| Crystal | System | Functional | Remark | Result |
|---|---|---|---|---|
| clean Si0.5Ge0.5(100)-p(2×2) with buckled dimers | O atom (bonded to 2 Si of the surface) of reacted N2O (split into N2 (with no bond to the surface) and O (on Si)), coverage 0.82 per nm² | PBEsol ΔSCF on r2SCAN+rVV10 geometries | not checked against measurements; one random arrangement of the alloy; other products may be lower | O 1s core-electron binding energy shift (ΔCEBE) relative to O bound to N in an isolated N2O molecule -5.72 eV |
| amorphous indium-zinc oxide (1:2 In:Zn) | O atom (of a hydroxyl; neighbours Zn at 1.97 Å (which has 4 O), Zn at 2.02 Å (4 O), Zn at 2.14 Å (4 O); H at 0.969 Å; 0.97 Å from the defect) at interstitial H (charge -1; as a hydroxyl; nearest metals Zn at 2.5 Å, Zn at 2.6 Å, Zn at 2.7 Å, Zn at 2.8 Å and Zn at 2.9 Å) | HSE06 ΔSCF on r2SCAN geometries | a learned potential made the glass; it may ionize in a larger cell; metals trap two of the electrons, and in HSE06 such forms are almost never as stable as charge +1; includes a lasting rearrangement of the glass; without the cell's charged background, about 0.2 eV higher per unit of positive charge | ΔBE(O 1s) relative to the O mean in the defect-free film 1.71 eV |